First-principles data

crystal, case, theory, remark, "log10 of the net rate per site in s⁻¹, ignoring competing reactions (150 °C)", "log10 of the net rate per site in s⁻¹, ignoring competing reactions (250 °C)", "log10 of the net rate per site in s⁻¹, ignoring competing reactions (350 °C)"
non-crystalline SiO2 with 4.1 surface OH groups per square nanometer, "reaction O-[C4H12NSi]* + Mo(NtBu)2(NMe2)2 → O-Mo(NtBu)2(NMe2)* + [C4H12NSi]NMe2 (Mo(NtBu)2(NMe2)2 = bis(tert-butylimido)bis(dimethylamido)molybdenum) at a full inhibitor layer of bis(dimethylamino)dimethylsilane (bound by SiMe2(NMe2)2 + H* → SiC4H12N* + C2H7N; 2.1 per nm²), 1.45 nm² surface unit cell, gas-phase pressure of 10 Pa", transition-state theory on optB88-vdW//r2SCAN+rVV10, "not checked against measurements; from a constrained structure, not a true saddle; one patch of a glass that a learned potential made; the slab has a lower form; with estimated vibrations", -20.9, -18.4, -16.7
clean TiN(100), "reaction [C4H4N]* + Ru(tmm)(CO)3 → [C4H4N]Ru(tmm)(CO)2* + CO (Ru(tmm)(CO)3 = tricarbonyl(trimethylenemethane)ruthenium) at a full inhibitor layer of pyrrole (bound by pyrrole → C4H4N* + ½ H2; 3.9 per nm²), less one molecule per cell,, 1.78 nm² surface unit cell, gas-phase pressure of 10 Pa", transition-state theory on optB88-vdW//r2SCAN+rVV10, not checked against measurements; an unconfirmed saddle; with estimated vibrations, -7.0, -5.2, -4.4